Simulation summary

- Y$_3$Cu (space group Immm): r²SCAN mean Bader basin volume (Y) 23.5 Å³, mean Bader basin volume (Cu) 32.8 Å³